Computed values

| Crystal | Symmetry | System | Theory | Volume per atom [A^3/atom] |
|---|---|---|---|---|
| orthorhombic CaHf₂O₅ | Cmcm | -1.5% biaxial strain parallel to (001) | DFT-LDA | 13.7 |